Computed values

With DFT (LDA), we obtain for KIrS2 [R-3m] a mean electron mass of 0.37 m_e.
With r2SCAN+D3(BJ), we obtain for C8H18N4O6 [No. 14] (remark: doubtful) a mean electron mass of 4.88 m_e.
Calculations on C12H8O4S4 [C2221] (+2.4% biaxial strain in the (001) plane) with rVV10 yield a mean electron mass of 2.10 m_e.
Calculations on SO3 [P21/c] (-1% uniaxial strain along [001]) with r2SCAN+D3(BJ) yield a mean electron mass of 0.79 m_e.
With DFT-PBEsol, we obtain for TiSiO4 [No. 216] a mean electron mass of 3.58 m_e.
With r2SCAN+D3(BJ), we obtain for fcc Ar [Fm-3m] (at 4.5 GPa) a mean electron mass of 0.47 m_e. In the lab, Ar (solid, Fm-3m) at ambient pressure shows an electron mass of 0.45 m_e (from Wannier series of CH3I impurity, impurity exciton spectra).
With GLLB-SC, we obtain for 1T-HfSe2 [No. 164] ([0001] axis strained uniaxially by -1.5%) a mean electron mass of 0.50 m_e.
Calculations on NaLiZnTe2 [No. 156] (biaxially strained by +1.5% in the (0001) plane) with DFT-r2SCAN yield a mean electron mass of 0.14 m_e.
With DFT-PBEsol, we obtain for 2H-CuAlO2 [No. 194] a mean electron mass of 0.67 m_e.
Calculations on CSe2 [No. 166] with HSE06+D3 (remark: doubtful) yield a mean electron mass of 1.40 m_e.
With r2SCAN+D3(BJ), we obtain for TeI4 [I41/amd] (+0.75% uniaxial strain along [001]) a mean electron mass of 1.11 m_e.
With AM05, we obtain for Y2SeO6 [I-42m] a mean electron mass of 0.95 m_e.
With vdW-DF2, we obtain for CF2OS [P21/c] a mean electron mass of 4.88 m_e.
Calculations on KAuH3 [No. 139] with HSEsol (remark: doubtful) yield a mean electron mass of 0.24 m_e.
With rVV10, we obtain for C2H18HgN2O12S2 [No. 2] (under an applied pressure of 1 GPa) (remark: doubtful: the cell isn't fully relaxed) a mean electron mass of 1.27 m_e.
Calculations on TaNbN2 [No. 44] (-3% biaxial strain parallel to (001), zero out-of-plane strain) with SCAN yield a mean electron mass of 0.40 m_e.